Simulation summary

Compound  Space group  Case  Method  Remark  Surface energy [J/m2]
VW2  I4/mmm  (001) surface, 4.6 Å film  TM  doubtful: it includes the strain energy of another functional's geometry  4.6
RbKZn2P2  #164  (11-20) surface plane, 10.1 Å film  DFT-HSE06  -  0.5
Sc3Pd2Cu  #123  (110) surface plane, 6.9 Å film  DFT-PBEsol  -  1.4
MoMn2Al  Fm-3m  (110) surface, 4.1 Å film  PET-OMat-S (machine-learned potential)  -  2.2
WPt4Cu3  #139  (100) surface plane, 9.7 Å film  PET-OMat-S (machine-learned potential)  -  2.0
MoNiCu2  #99  (110) surface plane, 5.5 Å film  MS-PBEl  doubtful: it includes the strain energy of another functional's geometry  2.3
Rh3In  #59  (001) surface plane, 9.5 Å film  PET-MAD-S 1.6 (machine-learned potential)  -  1.7
TiRh2  #65  (010) surface plane, 11.8 Å film  r²SCAN+SOC  doubtful: it includes the strain energy of another functional's geometry  2.6